DFT results

formula & space group & case & theory & remark & result \\
\hline
EtNH2 adsorbed on Ru(0001), with a quarter layer of O in hcp hollows (2×2) & - & non-dissociative adsorption, θ = 0.99 nm⁻² & r2SCAN+rVV10 & - & shortest bond from adsorbate N to surface Ru 2.20 Å; largest change in C-N bond length on adsorption 0.018 Å; largest change in C-H bond length on adsorption -0.010 Å \\
amorphous Ta2O5 with 4.7 OH per nm² & - & MoO2Cl2 adsorbed on a full inhibitor layer of butanethiol (bound by BuSH + OH* → C4H9S* + H2O; 3.1 per nm²), 1.27 nm² cell & transition-state theory on HSE06-D3(BJ)//r2SCAN+rVV10 & not checked against measurements; one patch of a glass that a learned potential made; the slab has a lower form; with estimated vibrations & Arrhenius activation energy of molecular desorption (400 °C) 1.12 eV; log10 of the rate constant of molecular desorption in s⁻¹ (250 °C) 8.0; log10 of the rate constant of molecular desorption in s⁻¹ (400 °C) 10.4; log10 of the rate constant of molecular desorption in s⁻¹ (550 °C) 12.0 \\
IGZO & R3m & substitutional phosphorus impurity at the oxygen site, 3a site, CN = 3 (Ga), d$_{avg}$ = 1.91 Å & r²SCAN & - & distance from the P atom to its nearest neighbour, O (charge +5) 1.53 Å; displacement of the P atom from the lattice site (charge +5) 1.52 Å; distance from the P atom to its nearest neighbour, O (charge +3) 1.55 Å; displacement of the P atom from the lattice site (charge +3) 1.84 Å; distance from the P atom to its nearest neighbour, O (charge +1) 1.66 Å; displacement of the P atom from the lattice site (charge +1) 0.70 Å \\
TiI⁺ formation from gas-phase TiClI (e⁻ + TiClI → TiI⁺ + Cl + 2e⁻) & - & - & CCSD(T)//ωB97X-D3(BJ) & not checked against measurements & thermochemical threshold energy at 0 K 11.91 eV \\
gas-phase dissociation Ti(SiH3)4⁺ (rearranged) → Ti(SiH3)3⁺ (rearranged) + SiH3 & - & - & ωB97M-V//ωB97X-D3(BJ) & not checked against measurements; unsure, as CCSD(T) disagrees & dissociation energy at 0 K 2.10 eV \\
an O vacancy in amorphous Ga2O3 & - & 180-atom sample no. 8 & HSE06 (relaxed in HSE06) + transition-state theory with r2SCAN prefactors & a learned potential made the glass; not checked against measurements & log10 of the defect's diffusivity in cm²/s (charge +2, at 100 °C) -20.0; log10 of the defect's diffusivity in cm²/s (charge +2, at 200 °C) -16.2; log10 of the defect's diffusivity in cm²/s (charge +2, at 300 °C) -13.8; log10 of the defect's diffusivity in cm²/s (charge +2, at 400 °C) -12.1 \\
a-InGaZnO (In:Ga:Zn = 3:1:1) & - & O atom (bonded to 3 In and 1 Zn; 3.29 Å from the defect) at interstitial H (charge -1; as H on metal; nearest metals In at 1.7 Å, In at 2.1 Å, In at 3.1 Å, In at 3.5 Å and Ga at 4.0 Å) & HSE06 on r2SCAN geometries & such values missed their lab check; a learned potential made the glass; usually not the lowest form at this charge; includes a lasting rearrangement of the glass & quadrupole coupling C_Q of ¹⁷O -1.51 MHz \\
gaseous MoI & - & name: molybdenum monoiodide & B2GP-PLYP-D3(BJ)//ωB97X-D3(BJ) & not checked against measurements & adiabatic electron affinity 1.32 eV \\
dissociative electron attachment to gas-phase Zr(SH)$_{2}$ yielding rearranged Zr(SH)⁻ and SH & - & - & CCSD(T)//ωB97X-D3(BJ) & not checked against measurements; a ground state's spin is unsure & thermochemical threshold energy at 0 K 1.19 eV \\
(CH$_{3}$)$_{3}$CNH$_{2}$ on tetragonal MoSi$_{2}$(112) with Si termination & - & - & detailed balance with unit sticking on r2SCAN+rVV10//rev-vdW-DF2 & the same calculation in rev-vdW-DF2 missed its lab check on binding energies & log10 of the desorption rate constant in s⁻¹ (200 °C) 2.2; log10 of the desorption rate constant in s⁻¹ (300 °C) 4.8; log10 of the desorption rate constant in s⁻¹ (400 °C) 6.5 \\
(21$\bar{3}$0)-oriented 180° domain wall in BeO with the wurtzite structure & - & IDB* with kinks 2.5 u.c. apart, migration step = shift of the existing kinks, +2% biaxial strain ⊥ c & r2SCAN+rVV10 & - & mean bond length of Be (inside a domain) 1.661 Å; mean bond length of Be (at the wall) 1.655 Å; mean bond length of Be (at the moving wall's transition state) 1.652 Å \\
freestanding ZrO$_{2}$ membrane with (001) faces and 6 cation layers, derived from the tetragonal P42/nmc polymorph & - & indexed with a = 3.6 Å, b = 3.6 Å, c = 5.2 Å, (2×1) surface cell, unpassivated & r2SCAN+rVV10 & not checked against measurements; the k-mesh can miss a band edge & electron affinity (from the bulk band edge, mean of both faces) 3.54 eV \\
amorphous HfO$_{2}$ with 6.7×10¹⁴ OH/cm² & - & (cyclopentadienyl)tris(dimethylamido)hafnium adsorbed on a full inhibitor layer of butyltrihydroxysilane (bound by Si(nBu)(OH)3 + OH* → SiC4H11O3* + H2O; 4.2 per nm²), less one molecule per cell,, 1.19 nm² supercell & transition-state theory on rev-vdW-DF2//r2SCAN+rVV10 & not checked against measurements; one patch of a glass that a learned potential made; the reference layer relaxed to a lower form; with estimated vibrations & Arrhenius activation energy of molecular desorption (250 °C) 0.66 eV; log10 of the rate constant of molecular desorption in s⁻¹ (150 °C) 11.2; log10 of the rate constant of molecular desorption in s⁻¹ (250 °C) 12.7 \\
clean (110) surface of molybdenum & - & O atom (in C5H13O2Si; bonded to C and Si) of reacted Si(nPr)(OMe)3 (split into C5H13O2Si (on Mo) and CH3O (on Mo)), coverage = 0.65/nm2 & r2SCAN ΔSCF on r2SCAN+rVV10 geometries & not checked against measurements; other products may be lower & core-level O 1s binding-energy shift (relative to O bonded to C and Si in gaseous Si(nPr)(OMe)3, after adding the adsorbate-free surface's work function) -0.90 eV; initial-state part of the O 1s shift (relative to O bonded to C and Si in gaseous Si(nPr)(OMe)3, after adding the adsorbate-free surface's work function) 1.30 eV; final-state (screening) part of the O 1s shift (relative to O bonded to C and Si in gaseous Si(nPr)(OMe)3, after adding the adsorbate-free surface's work function) -2.20 eV \\
fluorinated wz-ZnO(10$\bar{1}$0), 11.9 F nm⁻² & - & ligand transfer F* + SiCl4 → Cl* + SiFCl3, which hands Cl to a top Zn atom (originally bonded to 4 F and 1 O), 1.34 nm² surface cell & r2SCAN+rVV10 & the surface is metastable, as it has a lower form & Cl-Zn distance at the transition state (a bond that the reaction forms) 2.35 Å; Si-F distance at the transition state (a bond that the reaction forms) 1.74 Å; Si-Cl distance at the transition state (a bond that the reaction breaks) 2.40 Å; F-Zn distance at the transition state (a bond that the reaction breaks) 2.35 Å; lower bound on the transition state's imaginary frequency 71 cm-1 \\
six-coordinated surface site of GaF$_{3}$(01$\bar{1}$2) & - & ligand transfer F* + AlCl(CH3)2 → Cl* + AlF(CH3)2, which hands Cl to a top Ga atom (originally bonded to 6 F), 2.01 nm² surface cell & transition-state theory on r2SCAN+rVV10 & this method missed its lab check on barriers; a higher saddle may lie on the way; a lower path may exist; the products lie above the transition state & log10 of the rate constant of crossing the barrier in s⁻¹ (from the start of the path, 150 °C) 0.7; log10 of the rate constant of crossing the barrier in s⁻¹ (from the start of the path, 250 °C) 2.9; log10 of the rate constant of crossing the barrier in s⁻¹ (from the start of the path, 350 °C) 4.4 \\